DFT results

According to r²SCAN, La2Pd4Al3Ge (space group P-4m2) has a bare plasma frequency ω$_{pl}$ of 4.06 eV, an rms electron group velocity at E$_{F}$ of 4.45 ×10⁵ m/s, a figure of merit ρ$_{0λ}$ of 14.3 ×10⁻¹⁶ Ω m², a minimum plasma energy ħω_p of 2.78 eV, a Drude plasma energy (maximum over directions) of 4.56 eV and a ρλ along the most favorable axis of 11.1 ×10⁻¹⁶ Ω m².